With r2SCAN meta-GGA, we obtain for a freestanding 2.95 nm thick membrane with (001) surface orientation, made of niobium arsenide [I41md] (20-atomic-layer slab, asymmetric termination, ordered O adsorption on the Nb-terminated top side at a coverage of 8.3 × 10¹⁴ atoms/cm²) a height of O above the film's highest atom of 1.01 Å and a shortest distance from adsorbed O to Nb of 2.01 Å.